Q: What does GGA-PBEsol give for Pt3Ni5 in R3m, #160?
A: The cell volume per atom is 12.5 A^3/atom.

Q: What does r²SCAN give for a (010)-oriented CsSnFBr2 surface in P21/m, #11 (10.9 Å film)?
A: The γ_surf is 0.21 J/m2.

Q: What does r²SCAN give for BaPt2As in I-42d, #122?
A: The unit-cell parameter a is 5.231 angstrom, the length of lattice vector c is 16.17 angstrom, the crystallographic density Dx is 9.045 g/cc, the average nearest-neighbor distance is 2.678 angstrom and the minimum interatomic distance is 2.409 angstrom.

Q: What does SevenNet-l3i5 (machine-learned potential) give for a K substitutional on Cs in CsZn4P3 in P4/mmm, #123 (1 in 4)?
A: The ΔE_sub is 0.04 eV.

Task: estimate the DD-RSH-CAM result for a Co substitutional on Nb in rhombohedral KNbO3 (1 in 7).
Answer: calculated energy separation between the highest filled and lowest empty states 0.000 eV, M_tot per cell 6 Bohr magnetons and largest local spin magnetic moment μ_spin 3.409 Bohr magnetons

Q: What does HISS give for the (001) surface of CsBeF3 in P212121 (6.5 Å film)?
A: The electron affinity (EA) is 0.48 eV.

Q: What does rev-vdW-DF2 give for a sheet of TiSn3S8 in P2/m (2 layers)?
A: The cleaving energy is 0.31 J/m2.

Task: estimate the HSE result for a (11-20)-oriented Nb2CSb surface in R-3m, #166 (9.8 Å film).
Answer: work function 4.02 eV

Task: estimate the r²SCAN result for a (11-20) thin film of TaWC2 (about 7 Å thick).
Answer: density of states N(E) averaged over approximately EF ± 0.2 eV 0.498 states/eV per atom

Task: estimate the HSE result for neutral Cd on the Ba site in Ba2CdSb2 in Ibam, #72 (30-atom cell).
Answer: calculated widest DOS gap near the Fermi level EF 0.621 eV and calculated energy separation between the highest filled and lowest empty states 0.621 eV

Q: What does vdW-DF-cx give for the (110) surface of Heusler NbNi2Ga in Fm-3m (4.2 Å film)?
A: The density of states N(E) averaged over approximately EF ± 0.2 eV is 0.842 states/eV per atom.

Task: estimate the GGA-PBEsol result for a (110)-oriented PbZrF6 surface in Cmme, #67 (15.6 Å film).
Answer: ionization potential 8.42 eV

Task: estimate the GGA-PBEsol result for a neutral Cs vacancy in Cs2OsCl6 in Fm-3m (36-atom cell, from the pure elements).
Answer: formation energy 3.97 eV

Task: estimate the PBEsol+DMFT result for FePt2Ga in I4/mmm.
Answer: maximum long-time d-shell magnetic moment in the paramagnetic phase 2.684 Bohr magnetons and largest instantaneous d-shell magnetic moment 2.843 Bohr magnetons

Task: estimate the GGA-PBEsol result for a neutral Sn-on-Cd antisite in CdSnBi2 in I-42d (32-atom cell).
Answer: density of states N(E) averaged over approximately EF ± 0.4 eV 0.235 states/eV per atom

Q: What does r²SCAN give for a B substitutional on Si (site 2 of 8) in SnGe2Si4 in C2, #5 (1 in 16)?
A: The ΔE_sub is 1.02 eV.